Calculated properties

1. Y₃BiO₇ in P1̄, native Y interstitial (Yᵢ): r²SCAN with HSE06 band edges (remark: further charges may be stable) no-phonon line energy for electron trapping by the defect in charge state +2 1.77 eV, relaxation energy for electron capture in charge state +2 1.08 eV, E_em (radiative e⁻ capture, initial charge +2) 0.69 eV, free-to-bound emission linewidth at 300 K (electron capture in charge state +2) 0.63 eV
2. beta-GeS₂ in P2₁/c, native Ge interstitial (Geᵢ): r²SCAN+rVV10 with HSE06 band edges (remark: further charges may be stable) ZPL position for hole capture by a center of charge +1 1.92 eV, relaxation energy for hole capture in charge state +1 0.37 eV, avg. phonon energy (h⁺ capture at q = +1) 27 meV, lower bound on the Huang–Rhys factor S for hole capture in charge state +1 13.8, classical hole capture barrier (q = +1) 1.63 eV, free-to-bound emission peak (radiative hole capture, initial q = +1) 1.55 eV